Within rev-vdW-DF2//r2SCAN+rVV10, H2 adsorbed on a full inhibitor layer of butyltrihydroxysilane (bound by Si(nBu)(OH)3 + H* → SiC4H11O2* + H2O; 2.8 per nm²) on non-crystalline SiO2 with 4.1 surface OH groups per square nanometer (in-plane cell area 1.45 nm²) (remark: r2SCAN+rVV10 missed its lab check on layers' densities and losses; one patch of a glass that a learned potential made; the slab has a lower form) is found to have a molecular adsorption energy (negative if bound) of -0.09 eV.
The reaction C9H22NO3Si* → C9H20O3Si + NH2* at a full inhibitor layer of (3-aminopropyl)triethoxysilane (bound by APTES → SiC9H22NO3* + H*; 1.7 per nm²) on amorphous Si3N4 with 4.3×10¹⁴ cm⁻² NH2 and 4.3×10¹⁴ cm⁻² NH (in-plane cell area 1.16 nm²) was studied in transition-state theory on rev-vdW-DF2//r2SCAN+rVV10 (remark: r2SCAN+rVV10 missed its lab check on layers' densities and losses; its edge-sharing tetrahedra may be unusually reactive; one patch of a glass that a learned potential made; the slab has a lower form), where its log10 of the net rate per site in s⁻¹ at 150 °C, ignoring competing reactions equals -18.8, its log10 of the net rate per site in s⁻¹ at 250 °C, ignoring competing reactions equals -12.8, its log10 of the net rate per site in s⁻¹ at 350 °C, ignoring competing reactions equals -8.8 and its log10 of the net rate per site in s⁻¹ at 450 °C, ignoring competing reactions equals -5.8.
The reaction WOCl4 → WOCl3* + Cl* at a full inhibitor layer of aniline (bound by aniline → C6H6N* + ½ H2; 2.7 per nm²), less one molecule per cell, on W(110) (clean surface) (cell footprint 1.48 nm², gas pressure set to 10 Pa) was studied in transition-state theory on optB88-vdW//r2SCAN+rVV10 (remark: not checked against measurements; an unconfirmed saddle; with estimated vibrations), where its log10 k_fwd (k_fwd in s⁻¹, adsorbed reactant) at 400 °C equals 12.6.
Bis(acetylacetonato)dicarbonylruthenium adsorbed on a full inhibitor layer of aniline (bound by aniline → C6H6N* + ½ H2; 4.5 per nm²), less one molecule per cell, on TiN(100) (clean surface) (in-plane cell area 1.78 nm²) was studied in transition-state theory on optB88-vdW//r2SCAN+rVV10 (remark: not checked against measurements; with estimated vibrations), where its Ea(molecular desorption, 250 °C) in the Arrhenius rate law equals 0.94 eV, its lg(k_des/s⁻¹), molecular desorption, T = 150 °C equals 7.5, its lg(k_des/s⁻¹), molecular desorption, T = 250 °C equals 9.7 and its lg(k_des/s⁻¹), molecular desorption, T = 350 °C equals 11.1.
A full inhibitor layer of butanethiol (bound by BuSH → C4H9S* + ½ H2) on Ru(10-10) (clean surface) (surface cell area 0.92 nm², 6.5 molecules nm⁻²) was studied in RPBE//r2SCAN+rVV10 (remark: r2SCAN+rVV10 missed its lab check on layers' densities and losses; its electronic state is in doubt), where its mean ΔEr per molecule equals -0.39 eV.
Within transition-state theory on rev-vdW-DF2//r2SCAN+rVV10, the reaction Ru(tmm)(CO)3 → C7H5O3Ru* + H* (by C-H scission; Ru(tmm)(CO)3 = tricarbonyl(trimethylenemethane)ruthenium) on Cu(100) (clean surface) (cell footprint 1.01 nm², gas pressure set to 10 Pa) (remark: this method missed its lab check on sticking probabilities; assumes that the H is carried off; the adsorbed molecule has a nearly broken bond) is found to have a log10 of the net rate per site in s⁻¹ at 150 °C, ignoring competing reactions of -5.5, a log10 of the net rate per site in s⁻¹ at 250 °C, ignoring competing reactions of -2.5, a log10 of the net rate per site in s⁻¹ at 350 °C, ignoring competing reactions of -2.1 and a log10 of the net rate per site in s⁻¹ at 450 °C, ignoring competing reactions of -1.8.
The reaction HfCl4 → HfCl3* + Cl* on non-crystalline HfO2 with an areal fluorine density of 6.7 atoms nm⁻² (cell footprint 1.19 nm², gas pressure set to 10 Pa) was studied in transition-state theory on rev-vdW-DF2//r2SCAN+rVV10 (remark: this method missed its lab check on sticking probabilities; a lower path may exist; an unconfirmed saddle; includes a rearrangement of the surface; one patch of a glass that a learned potential made; the saddle may be that of another motion; the slab has a lower form; with estimated vibrations), where its Arrhenius Ea of the reaction from the adsorbed state at 250 °C equals 0.50 eV, its log10 k_fwd (k_fwd in s⁻¹, adsorbed reactant) at 250 °C equals 7.9 and its log10 of the site-normalised forward rate (s⁻¹) at 250 °C, reverse step neglected equals 4.1.
Within transition-state theory on HSE06-D3(BJ)//r2SCAN+rVV10, the reaction Ru(EtCp)2 → C14H17Ru* + H* (by C-H scission, and then H2O leaves to the gas; Ru(EtCp)2 = bis(ethylcyclopentadienyl)ruthenium) at a full inhibitor layer of butanethiol (bound by BuSH + OH* → C4H9S* + H2O; 4.1 per nm²), less one molecule per cell, on model native oxide of Mo: a-MoO3, 4.1 OH nm⁻² (cell footprint 1.46 nm², gas pressure set to 10 Pa) (remark: not checked against measurements; one patch of a glass that a learned potential made; with estimated vibrations) is found to have a log10 k_fwd (k_fwd in s⁻¹, adsorbed reactant) at 250 °C of -7.6.
The reaction Ta(NtBu)(NMe2)3 → Ta(NtBu)(NMe2)2* + NMe2* (Ta(NtBu)(NMe2)3 = (tert-butylimido)tris(dimethylamido)tantalum) at a full inhibitor layer of (dimethylamino)trimethylsilane (bound by SiMe3(NMe2) → SiC5H14N* + ½ H2; 2.0 per nm²) on bare Mo(110) (1.54 nm² cell) was studied in rev-vdW-DF2//r2SCAN+rVV10 (remark: not checked against measurements; from a constrained structure, not a true saddle; the inhibitors move aside, over an unknown barrier), where its transition-state energy relative to the separated reactants equals 1.45 eV, its ETS − EIS, with the adsorbed state as initial state (IS) equals 1.97 eV and its transition-state destabilization by the inhibitor (positive if raised), inhibited minus uninhibited surface at their respective best sites equals 4.85 eV.
The reaction O-[C6H11]* + HfCl4 → O-HfCl3* + [C6H11]Cl at a full inhibitor layer of 3-hexyne (bound by hexyne + H* → C6H11*; 2.7 per nm²), less one molecule per cell, on amorphous WO3 with 4.1 × 10¹⁴ OH/cm² (model of W native oxide) (in-plane cell area 1.46 nm²) was studied in rev-vdW-DF2//r2SCAN+rVV10 (remark: not checked against measurements; from a constrained structure, not a true saddle; its electronic state is in doubt; one patch of a glass that a learned potential made; other bonds change too), where its transition-state energy relative to the separated reactants equals 1.90 eV and its ETS − EIS, with the adsorbed state as initial state (IS) equals 2.64 eV.
Within transition-state theory on ωB97M-V//r2SCAN+rVV10, the reaction Mo(CO)6 → Mo(CO)5* + CO at a full inhibitor layer of trimethoxy(phenyl)silane (bound by SiPh(OMe)3 + H* → SiC8H11O2* + CH4O; 1.8 per nm²), less one molecule per cell, on non-crystalline Al2O3 with 7.2 surface OH groups per square nanometer (cell footprint 1.11 nm², gas pressure set to 10 Pa) (remark: not checked against measurements; one patch of a glass that a learned potential made; the slab has a lower form; with estimated vibrations) is found to have an Arrhenius Ea of the reaction from the adsorbed state at 250 °C of 1.25 eV, a log10 k_fwd (k_fwd in s⁻¹, adsorbed reactant) at 250 °C of 1.1, a log10 of the reverse rate constant in s⁻¹ at 250 °C of 6.4 and a log10 of the reactive uptake coefficient at 250 °C of -8.4.